triclinic TlTeS in P1, ε_biax = +2.25% in the (001) plane, all other strains zero; r2SCAN meta-GGA (remark: doubtful); direction-averaged optical dielectric constant: 9.162; isotropically averaged refractive index n(λ → ∞): 3.027
monoclinic SrLa2F8 in C2/m; GGA-PBEsol; direction-averaged optical dielectric constant: 2.643; isotropically averaged refractive index n(λ → ∞): 1.626